First-principles data

amorphous In-Ga-Zn oxide (In:Ga:Zn = 2:3:1), Zn atom (bonded to 3 O and 1 H; to 4 O without the defect; 2.25 Å from the defect) at an O vacancy holding two H (charge 0; as two H on metals; the missing O was bonded to 2 In, 1 Ga and 1 Zn; nearest metals In at 1.8 Å, Ga at 2.1 Å, Zn at 2.4 Å, In at 2.4 Å and In at 3.4 Å); HSE06 on r²SCAN geometries (remark: such values missed their lab check; a learned potential made the glass); ⁶⁷Zn quadrupole coupling C_Q (eQV_zz/h) 44.4 MHz
amorphous Ga-Zn-O with Ga:Zn = 2:1, Zn atom (bonded to 3 O and 1 H; to 3 O without the defect; 1.69 Å from the defect) at interstitial H (charge -1; as H on metal; nearest metals Zn at 1.6 Å, Zn at 1.7 Å, Zn at 2.4 Å, Zn at 2.8 Å and Ga at 3.5 Å); r2SCAN meta-GGA (remark: such values missed their lab check; a learned potential made the glass; usually not the lowest form at this charge; includes a lasting rearrangement of the glass); ⁶⁷Zn quadrupole coupling C_Q (eQV_zz/h) 19.2 MHz; quadrupolar asymmetry parameter η$_Q$ 0.84